Calculated properties

crystal; system; functional; remark; result
a-GaZnO (Ga:Zn = 1:5); "O atom (neighbours Zn at 1.90 Å (which has 3 O), Zn at 1.92 Å (3 O), Zn at 1.97 Å (4 O), Zn at 2.08 Å (4 O); 2.61 Å from the defect) at an O vacancy (charge +2; the missing O was bonded to 1 Ga and 3 Zn; nearest metals Zn at 2.3 Å, Zn at 2.4 Å, Ga at 2.7 Å, Zn at 2.7 Å and Zn at 3.2 Å)"; LAK on r2SCAN geometries; "such values missed their lab check; a learned potential made the glass"; "¹⁷O QCC (C_Q) 2.08 MHz; η_Q 0.78"
amorphous form of Ga2O3; "O atom (bonded to 3 Ga; 2.67 Å from the defect) (the lower in coupling of 2 such) at an O vacancy holding two H (charge 0; as two H on metals; the missing O was bonded to 3 Ga; nearest metals Ga at 1.8 Å, Ga at 1.8 Å, Ga at 2.5 Å, Ga at 3.1 Å and Ga at 3.5 Å)"; DFT-r2SCAN; "such values missed their lab check; a learned potential made the glass"; "¹⁷O QCC (C_Q) -6.14 MHz; η_Q 0.68"
a-InGaZnO (In:Ga:Zn = 2:2:1); O atom (bonded to 1 In, 1 Ga and 2 Zn at 1.87 to 2.47 Å), quenched structure 4, no defects; HSE06 on r2SCAN geometries; "such values missed their lab check; a learned potential made the glass"; ¹⁷O QCC (C_Q) 3.97 MHz
InGaZnO4 (amorphous, low density, 5.24 g/cm³); "O atom (bonded to 2 In, 1 Ga and 1 Zn; 3.41 Å from the defect) at interstitial H (charge +1; as a hydroxyl; nearest metals Ga at 2.4 Å, Zn at 2.5 Å, In at 2.9 Å, Zn at 2.9 Å and Zn at 3.0 Å)"; HSE06 on r2SCAN geometries; "such values missed their lab check; a learned potential made the glass; includes a lasting rearrangement of the glass"; ¹⁷O QCC (C_Q) 2.25 MHz
a-InGaZnO (In:Ga:Zn = 1:1:4); "O atom (bonded to 1 In and 3 Zn; 3.36 Å from the defect) at an O vacancy holding one H (charge -1; as H on metal; the missing O was bonded to 4 Zn; nearest metals Zn at 1.9 Å, Zn at 2.1 Å, Zn at 2.1 Å, Zn at 2.8 Å and Zn at 3.0 Å)"; DFT-r2SCAN; "such values missed their lab check; a learned potential made the glass; it may ionize in a larger cell; metals trap two of the electrons, and in HSE06 such forms are almost never as stable as charge +1"; "¹⁷O QCC (C_Q) -3.07 MHz; η_Q 0.79"
a-InGaZnO (In:Ga:Zn = 1:2:1); O atom (bonded to 1 In, 1 Ga and 2 Zn at 1.93 to 2.29 Å), quenched structure 2, no defects; r2SCAN with semicore states; "such values missed their lab check; a learned potential made the glass; the sign means little, as η is near 1"; ¹⁷O QCC (C_Q) 2.21 MHz
a-InGaZnO (In:Ga:Zn = 2:1:3); "O atom (bonded to 3 In; to 3 In and 1 Zn without the defect; 3.31 Å from the defect) at an O vacancy holding one H (charge -1; as H on metal; the missing O was bonded to 1 In and 2 Zn; nearest metals Zn at 1.9 Å, Zn at 2.2 Å, In at 2.4 Å, In at 2.8 Å and Zn at 3.1 Å)"; DFT-r2SCAN; "such values missed their lab check; a learned potential made the glass; it may ionize in a larger cell; metals trap two of the electrons, and in HSE06 such forms are almost never as stable as charge +1"; "¹⁷O QCC (C_Q) 4.58 MHz; η_Q 0.47"
amorphous Ga-Zn oxide (Ga:Zn = 1:2); "O atom (bonded to 1 Ga and 3 Zn; 2.76 Å from the defect) at interstitial H (charge -1; as a hydroxyl; nearest metals Ga at 2.3 Å, Zn at 2.4 Å, Ga at 2.7 Å, Ga at 2.8 Å and Zn at 2.9 Å)"; DFT-r2SCAN; "such values missed their lab check; a learned potential made the glass; metals trap two of the electrons, and in HSE06 such forms are almost never as stable as charge +1"; "¹⁷O QCC (C_Q) 1.94 MHz; η_Q 0.53"